## Sr2GdSbO6 (P21/c)
r²SCAN results
electrons per atom (filled shells, Gd 5d): 1.3
band centre from the valence band top (filled shells, Gd 5d): -2.27 eV
electrons per atom (filled shells, Gd 4f): 7.1
band centre from the valence band top (filled shells, Gd 4f): -1.74 eV
electrons per atom (filled shells, Sb 5s): 0.7
band centre from the valence band top (filled shells, Sb 5s): -7.12 eV

## ZnTcF6 (R-3, #148)
r²SCAN results
electrons per atom (filled shells, Zn 3d): 9.9
band centre from the valence band top (filled shells, Zn 3d): -4.33 eV
electrons per atom (filled shells, Tc 4d): 4.5
band centre from the valence band top (filled shells, Tc 4d): -3.25 eV
electrons per atom (filled shells, F 2p): 5.6
band centre from the valence band top (filled shells, F 2p): -4.30 eV